Computed values

Ga₂B₂P₃Sb in R3m; HSE; calculated band gap: 1.29 eV